DFT results

At the DFT-PBEsol level, a neutral oxygen vacancy defect (Vac_O) (site 1 of 5) in Mg1 O8 Zn7 (#38) (32-atom cell, from the pure elements) shows an energy of formation of 3.79 eV.

At the DFT-PBEsol level, the (010) surface plane of Ge1 Pd2 Si1 (#11) (6.9 Å film) shows a surface formation energy of 1.44 J/m2.

At the PET-OMat-S (machine-learned potential) level, the (010) surface plane of C6 Li1 Na5 (#44) (6.1 Å film) shows a surface formation energy of 0.40 J/m2.

According to rigid-ion Morse (force field), the (010) surface plane of Al2 Ge1 O7 Si1 (#8) (3.9 Å film) (remark: doubtful: the cell's symmetry or starting geometry may have kept it from a lower structure) has a surface formation energy of 2.70 J/m2.

According to DFT-r2SCAN, a film, in (110) orientation, of Ni3 Pd1 (about 8 Å thick ({111} on the underlying cubic axes)) has a density of states within about 0.2 eV of the Fermi energy of 1.087 states/eV per atom, a spin polarization around the Fermi energy of -74.86 % and a highest spin moment of any atom of 0.940 Bohr magnetons.

At the DFT-PBEsol level, a substitutional indium impurity at the germanium site (In_Ge) (next to 3 S) in Ge3 S1 Se1 Te1 (#156) (1 in 12) shows an a of 3.959 angstrom, a cell parameter along the c axis of 10.07 angstrom, a mean distance between the dopant and its 3 nearest neighbours of 2.760 angstrom and a relative variation of the volume per atom of 1.068 %.

According to DFT-PBEsol, Al6 Co2 Cu1 Ni1 Pt2 (#25) has an average distance from Pt to its 8 nearest neighbors of 2.589 angstrom.

At the DFT-PBEsol level, Ba3 Nb2 O12 Zr2 (#166) shows a theoretical energy band gap of 2.16 eV.

At the DFT-HSE06 level, O1-NiO2 (#164) shows a theoretical energy band gap of 2.18 eV.

According to DFT-PBE, SC16 GaAs has a theoretical energy gap between occupied and unoccupied states of 0.000 eV.

According to vdW-DF, a neutral Sn vacancy in SnSi5C6 (P3m1) (48-atom cell, from the pure elements) (remark: doubtful: it includes the strain energy of another functional's geometry) has an energy of formation of 1.95 eV.

According to DFT-PBEsol, the (100) surface plane of Cu2 La1 Si2 (#139) (8.3 Å film) has a density of states within about 0.2 eV of the Fermi energy of 0.510 states/eV per atom.